First-principles data

crystal  symmetry  functional  remark  mixing energy relative to Na<sub>2</sub>S<sub>3</sub> and Li<sub>2</sub>S<sub>3</sub> in the Cmc21 structure [meV/atom]
NaLiS3  Cmc21  rSCAN  doubtful: it includes the strain energy of another functional's geometry  -12.85